Computed values

At the r²SCAN+rVV10 level, Na3As-type sodium antimonide shows a calculated density of 2.75 g/cm³, an energy relative to the most stable decomposition products of -84 meV/atom and a cohesion energy of 2.11 eV/atom. In the lab, it shows a density of 2.69 g/cm³ (X-ray density).
At the r2SCAN level, LiBi (P4/mmm) shows a calculated density of 7.50 g/cm³, an energy relative to the most stable decomposition products of 17 meV/atom, a cohesion energy of 2.33 eV/atom and a density of states at the Fermi level of 0.31 per eV per atom. As measured, it has a density of 7.43 g/cm³ (tetragonal, X-ray).
At the r2SCAN level, K8Cr4UO24N2 (No. 2) shows a calculated density of 3.12 g/cm³, an energy relative to the most stable decomposition products of -18 meV/atom and a cohesion energy of 4.63 eV/atom.
At the r²SCAN+rVV10 level, LiCu5BeBF16 (No. 1) shows a calculated density of 4.16 g/cm³ and an energy relative to the most stable decomposition products of 41 meV/atom.
At the r2SCAN level, ScB2C2 (No. 60) shows a calculated density of 3.05 g/cm³, an energy relative to the most stable decomposition products of 90 meV/atom, a cohesion energy of 6.78 eV/atom and a density of states at the Fermi level of 0.26 per eV per atom. In the lab, ScB2C2 (Pbam) shows a density of 3.35 g/cm³ (from unit cell).
At the r²SCAN+rVV10 level, Cs2NaCrCl6 (Fm-3m) shows a calculated density of 3.46 g/cm³, an energy relative to the most stable decomposition products of -16 meV/atom and a cohesion energy of 3.52 eV/atom.
According to r2SCAN, Li2AgSb (F-43m) has a calculated density of 5.58 g/cm³, an energy relative to the most stable decomposition products of -7 meV/atom and a cohesion energy of 2.64 eV/atom.
At the r²SCAN+rVV10 level, Th2CsTe6 (No. 38) shows a calculated density of 6.59 g/cm³, an energy relative to the most stable decomposition products of -54 meV/atom, a cohesion energy of 4.47 eV/atom and a density of states at the Fermi level of 0.09 per eV per atom.